Calculated properties

[r2SCAN+rVV10] wurtzite Al₀.₆₇Sc₀.₃₃N(0001) thin-film capacitor with its top and bottom Pt(111) electrodes shorted together, 8 cation planes thick, ordered alloy with zigzag chains of the rarer cation, fcc Pt strained to fit the film, abrupt single-domain model, with Nb in place of the metal of the electrode's first plane at its top interface, polarized away from the top interface, at the interface that the polarization points away from (remark: not checked against measurements; an electrode reconstructed): areal density of contacts from the film's Sc to the electrode's Nb = 14.5 per nm², shortest length of contacts from the film's Sc to the electrode's Nb = 2.78 Å, mean length of contacts from the film's Sc to the electrode's Nb = 3.26 Å